Calculated properties

## intermetallic IrAgAuZn6 (space group #8)
DFT (r2SCAN) results
mean atomic volume: 14.5 Å^3/atom

## yttrium scandium rhodium telluride (Y3ScRh4Te4) (space group #215)
mBEEF results
mean atomic volume: 21.9 Å^3/atom

## B2 MoW (space group Pm-3m)
MS2 results
mean atomic volume: 15.6 Å^3/atom

## intermetallic LaYMg5Cd (space group #123)
DFT (r2SCAN) results
mean atomic volume: 24.7 Å^3/atom

## niobium chromium nitride (Nb4CrN5) (space group #87)
MACE-MPA-0 (machine-learned potential) results
mean atomic volume: 10.7 Å^3/atom

## intermetallic ScPtNiGa (space group #186)
DFT-PBEsol results
mean atomic volume: 15.4 Å^3/atom

## HfZr3N4O2 (space group #38)
DFT-PBEsol results
remark: doubtful: it relaxed to a cell whose proportions differ from the given one's by over 8%
mean atomic volume: 17.4 Å^3/atom

## Na3Ba3AsSb2 (space group P-62m)
DFT (r2SCAN) results
mean atomic volume: 34.0 Å^3/atom

## intermetallic MgCd8 (space group #139)
DFT-PBEsol results
mean atomic volume: 20.8 Å^3/atom

## intermetallic Au2Zn3 (space group #43)
DFT-PBEsol results
mean atomic volume: 15.1 Å^3/atom

## hafnium zirconium aluminum carbide (HfZr2AlC) (space group #36)
DFT (r2SCAN) results
mean atomic volume: 17.9 Å^3/atom

## scandium iridium oxide (ScIrO4) (space group #14)
DFT (r2SCAN) results
mean atomic volume: 11.1 Å^3/atom

## Ta4ReMo2Ir (space group Pmmm)
PET-OMAD-S (machine-learned potential) results
mean atomic volume: 16.1 Å^3/atom

## gadolinium orthogallate (space group #12)
SevenNet-0 (machine-learned potential) results
mean atomic volume: 13.0 Å^3/atom

## ScPtGe (space group Pnma)
DFT-PBEsol results
mean atomic volume: 17.0 Å^3/atom

## intermetallic Sn2HgBi2 (space group #127)
MACE-MPA-0 (machine-learned potential) results
remark: doubtful: it relaxed to a cell whose proportions differ from the given one's by over 8%
mean atomic volume: 31.4 Å^3/atom